Calculated properties

Task: estimate the r2SCAN+rVV10 result for SnPbS4 (P21/c).
Answer: formation enthalpy -0.4 eV/atom

Task: estimate the BEEF-vdW result for Ta₂W₃Ru₄ (P-3m1) (remark: doubtful).
Answer: mean density of states in a window of roughly ±0.2 eV centred on EF 1.224 states/eV per atom

Task: estimate the r2SCAN+D3(BJ)-ATM result for BeZn4S3Se2 (R3m) (remark: doubtful: it includes the strain energy of another functional's geometry).
Answer: formation enthalpy -0.9 eV/atom

Q: What does DFT-r2SCAN give for TaNiSb (P6₃/mmc)?
A: The calculated electronic band gap is 0.0 eV.

Q: What does PET-OMat-S (machine-learned potential) give for ZrAgGa₅ (P4/mmm)?
A: The softest optical mode frequency at q = 0 (negative if unstable) is 46.93 cm⁻¹.

Task: estimate the MACE-MPA-0 (machine-learned potential) result for Ta₂V₃Cr (R-3m).
Answer: Voigt–Reuss–Hill shear modulus 111.5 GPa, Hill-averaged Young's modulus 290.5 GPa, c11 383.7 GPa, c12 155.4 GPa, c13 183.9 GPa and c33 391.2 GPa

Task: estimate the DFT-HSE06 result for PtCoNi₂Ge₂ (P4mm).
Answer: mean density of states in a window of roughly ±0.4 eV centred on EF 0.474 states/eV per atom and mixing enthalpy with respect to P4mm PtNi₃Ge₂ and P4mm PtCo₃Ge₂ 147.9 meV atom⁻¹

Q: What does BEEF-vdW give for MnGaGe (P4/nmm) (-1.6% uniaxial strain along [100]) (remark: doubtful)?
A: The V/N is 15 Å³ per atom.